Task: estimate the r²SCAN+SOC result for ZnMoO<sub>4</sub>·H<sub>2</sub>O [C2/c].
Answer: valence-band spin splitting Δ<sub>v</sub> 0.00 meV, spin-splitting coefficient α<sub>VB</sub> 0.00 eV Å, CB spin splitting 0.00 meV and conduction-band spin-splitting coefficient α 0.00 eV Å

Task: estimate the DFT (r2SCAN) result for Sr<sub>2</sub>Ir<sub>3</sub>AgGe<sub>4</sub> [P-4m2].
Answer: average net Bader charge per Sr atom 1.41 e, average net Bader charge per Ir atom -1.12 e, average net Bader charge per Ag atom -0.19 e and average net Bader charge per Ge atom 0.19 e